Simulation summary

HSE06 on r²SCAN geometries predicts that InAs (F-43m, no. 216) (in shear on (111) along [11-2], other stresses relaxed) (remark: the same calculation in r2SCAN missed its lab check) has an ideal shear strength (estimated at the r2SCAN peak strain) of 4.30 GPa.
DFT (r2SCAN) gives an ordered substitutional alloy with O occupying 1/8 of the N sites in AlN (P63mc, no. 186) (wurtzite structure, neutral Al8N7O cell of symmetry Cm, in shear on (10-10) along [-12-10], other stresses relaxed) (remark: not checked against measurements; the cell distorts with no load, and only one orientation of that was followed; earlier instabilities weren't tested) an ideal shear strength (ISS) taken as the first peak in true stress of 17.6 GPa, a critical engineering shear strain at the stress peak of 22.6 % and an ideal shear strength change (τ_alloy − τ_host)/τ_host of -11.4 %.
DFT (PBEsol) predicts that CoSi2 (Fm-3m, no. 225) (fluorite-type structure, in shear on (110) along [001], other stresses relaxed) (remark: the same calculation in r2SCAN missed its lab check; in r2SCAN an instability sets in before the peak) has an ideal shear strength (ISS) taken as the first peak in true stress of 20.1 GPa.
RPBE predicts that BaF2 (Fm-3m, no. 225) (fluorite-type structure, in shear on (001) along [110], other stresses relaxed) (remark: the same calculation in r2SCAN missed its lab check; in r2SCAN an instability sets in before the peak) has an ideal shear strength (ISS) taken as the first peak in true stress of 3.11 GPa.
DFT (r2SCAN) gives an ordered substitutional alloy with Be occupying 1/16 of the Ge sites in Ge (Fd-3m, no. 227) (neutral Ge15Be cell of symmetry F-43m, in shear on (111) along [11-2], other stresses relaxed) (remark: not checked against measurements; earlier instabilities weren't tested) an ideal shear strength (ISS) taken as the first peak in true stress of 6.38 GPa, a critical engineering shear strain at the stress peak of 35 % and an ideal shear strength change (τ_alloy − τ_host)/τ_host of 3.0 %.
RPBE gives Y2O3 (Ia-3, no. 206) (bixbyite-type structure, in shear on (011) along [100], other stresses relaxed) (remark: the same calculation in r2SCAN missed its lab check; earlier instabilities weren't tested) an ideal shear strength (ISS) taken as the first peak in true stress of 12.3 GPa.
DFT (PBEsol) gives TiN (Fm-3m, no. 225) (in shear on (111) along [11-2], other stresses relaxed) (remark: the same calculation in r2SCAN missed its lab check; in r2SCAN an instability sets in before the peak) an ideal shear strength (ISS) taken as the first peak in true stress of 53.4 GPa.
DFT (r2SCAN) gives an ordered substitutional alloy with Ge occupying 1/8 of the Ga sites in GaAs (F-43m, no. 216) (neutral Ga7GeAs8 cell of symmetry F-43m, in shear on (111) along [11-2], other stresses relaxed) (remark: not checked against measurements; another distortion may set in much earlier; earlier instabilities weren't tested) an ideal shear strength (ISS) taken as the first peak in true stress of 5.70 GPa, a critical engineering shear strain at the stress peak of 45.5 % and an ideal shear strength change (τ_alloy − τ_host)/τ_host of -10.3 %.
DFT (r2SCAN) gives CdTe (F-43m, no. 216) (in shear on (110) along [001], other stresses relaxed) (remark: this method missed its lab check; the crystal gives way abruptly) an ideal shear strength (ISS) taken as the first peak in true stress of 5.00 GPa.
HSE06 on r²SCAN geometries gives NaCl (Fm-3m) (in shear on (001) along [110], other stresses relaxed) (remark: the same calculation in r2SCAN missed its lab check) an ideal shear strength (estimated at the r2SCAN peak strain) of 2.59 GPa.